First-principles data

| compound | system | functional | d_Ge–Se (4 nearest Se) [angstrom] | Ge–Se stretching force constant for the 4 nearest Se neighbors [eV/Å²] |
|---|---|---|---|---|
| sphalerite ZnSe | Ge atom occupying a Zn lattice site (GeZn), charge state +2 | hybrid DFT (HSE06) | 2.40 | 6.8 |